First-principles data

Q: What does r2SCAN on HSE06 geometries give for a C dopant on an O site in m-HfO2 (charge +3, spin 1/2, on the O site with 3 Hf at a mean 2.08 Å, about C1 symmetry, nucleus: Hf with 7 O at 2.07 to 2.20 Å, 2.91 Å from the atom with the most spin)?
A: The net spin on the atom (in its Voronoi cell) is 0.009 electrons.

Task: estimate the r2SCAN on HSE06 geometries result for a defect pair of the O interstitial and a B dopant on a C site in 4H-SiC in #186 (4H polytype, charge +2, spin 1/2, on the quasi-cubic site of C, about Cs symmetry, nucleus: C with 4 Si at 1.84 to 1.90 Å, 2.81 Å from the atom with the most spin, mean of 2 alike).
Answer: net spin on the atom (in its Voronoi cell) 0.047 electrons